compound; symmetry; system; theory; remark; result
Au3In5Sb; Imm2; (100) slab, thickness t = 9.3 Å; PET-OMAD-S (machine-learned potential); -; surface energy σ 0.62 J/m2
AlCCrZr; P-6m2; (11-20) slab, thickness t = 4.6 Å; BLYP; -; net magnetic moment μ 0.00 Bohr magnetons per atom
PuGe3; P4/mmm; La substituting for Pu, 1 in 8; PBEsol; -; substitution energy E_sub 0.49 eV
UAl4; Imma; -; PBEsol; not the ground state; average volume per atom 18.2 Å3/atom
FeGe2; I4/mcm; Mo-on-Ge substitution (MoGe), 1/16 substitution; SevenNet-0 (machine-learned potential); -; substitution energy E_sub -0.83 eV
Ag2Cl3Cs3I2; I4/mmm; -; WC; -; calculated bandgap 1.14 eV
Sc3Hf3MnTeSe; P-6; -; HSEsol; -; calculated bandgap 0.00 eV
Cl6CsInMn; P312; -; HSE06; -; calculated bandgap 4.15 eV
La5SnZn2; I4/mcm; Cu-on-Zn substitution (CuZn), 1/8 substitution; HSE06; -; substitution energy E_sub 0.35 eV
Cr2Mn3V; P4/mmm; (110) slab, thickness t = 9.9 Å; r²SCAN; -; "mean nearest-neighbour distance 2.358 Å; z_max − z_min of the slab's atomic positions 8.213 Å; smallest interatomic separation 2.245 Å"
KNb3O9Rb2; P3m1; -; HSE06; -; average volume per atom 13.4 Å3/atom
Ca7CuO12Pt2; C2; Bi-on-Pt substitution (BiPt), 1/4 substitution; r2SCAN+D3(BJ)-ATM; -; "total spin magnetic moment of the cell 1 μB; maximum atom-resolved spin moment 0.622 μB"